First-principles data

- ordered PbS0.5Se0.5 (P4/nmm), (1 0 0) surface plane, d_slab = 8.6 Å: HSE06@PBE electron affinity 3.3 eV
- W4SeTe7 (P3m1), Sb substituting for W (site 2 of 4), 1 in 12: optB88-vdW (remark: doubtful: it includes the strain energy of another functional's geometry) substitution energy 2.2 eV
- TiIrO4 (Cmmm): r²SCAN lattice constant a 6.425 Å, lattice constant b 6.460 Å, lattice constant c 3.064 Å
- ReSSe (P-3m1): PBEsol (remark: doubtful: it includes the strain energy of another functional's geometry) formation energy -0.3 eV per atom
- MoWO6 (P4mm): PBE (remark: doubtful) lattice constant c 4.064 Å
- Sb2S3 (R-3m), sheet, 2 layers: PBE+D3(BJ) cleavage energy 0.4 J/m²
- Hg3Sb2S2Cl8 (C2/m): rVV10 elastic Debye temperature 160.3 K
- TiTaN2 (P-3m1), (10-10) surface plane, d_slab = 10.2 Å: PBEsol (remark: doubtful: it includes the strain energy of another functional's geometry) surface energy 2.1 J/m²